DFT results

formula  system  theory  remark  result
amorphous SiO2 with 4.1 Si-CH3 per nm²  O atom (in O2; bonded to O, and to C of the surface) of reacted O3 (split into CH3O (with CH3 from the slab, with no bond to the surface) and O2 (on C and Si)), coverage 0.69 per nm²  r2SCAN ΔSCF on r2SCAN+rVV10 geometries  not checked against measurements; one small patch, and a learned potential made the glass; other products may be lower  initial-state part of the O 1s shift (relative to O bonded to 2 O in gaseous O3) -6.54 eV
Ir(211): cyclo[CH2CH2CH2CH2CH2CH2CHCH]* → cyclo[CH2CH2CH2CHCH2CH2CHCH]* + H*  -  harmonic transition-state theory on rev-vdW-DF2  this method missed its lab check on barriers  log10 k_fwd (s⁻¹) at 200 °C 7.8; log10 k_fwd (s⁻¹) at 300 °C 8.7; log10 k_fwd (s⁻¹) at 400 °C 9.3; common logarithm of the rate constant of the back reaction in s⁻¹ per site, at 300 °C and unit coverages 4.7; log10 of the reactive sticking probability at 300 °C 0.0
amorphous InGaZnO4 of low density (5.53 g/cm³)  O atom (bonded to 1 In and 2 Zn; 3.53 Å from the defect) at an O vacancy (charge 0; the missing O was bonded to 1 Ga and 3 Zn; nearest metals Zn at 1.7 Å, Ga at 1.8 Å, Zn at 2.2 Å, Zn at 3.3 Å and Zn at 3.5 Å)  r2SCAN meta-GGA  such values missed their lab check; a learned potential made the glass  ¹⁷O QCC (C_Q) 3.66 MHz; quadrupole asymmetry parameter η 0.43
gaseous ZnCl(hfac)  name: chloro(hexafluoroacetylacetonato)zinc  PBE0-D3(BJ)//ωB97X-D3(BJ)  not checked against measurements  ionization energy without geometry relaxation 10.30 eV; adiabatic IE 9.98 eV; vertical EA 1.79 eV; adiabatic electron affinity (EA_a) 2.29 eV; vertical detachment energy of the anion 2.76 eV